Calculated properties

Compound; System; Method; C–H–Ga bond angle [deg]
4H-SiC; complex formed by H at an interstitial site and a substitutional Ga impurity at the Si site, 4H polytype, charge 0, C1 symmetry, atom: the defect's H, with 1 C and 1 Ga as neighbours; r2SCAN meta-GGA; 122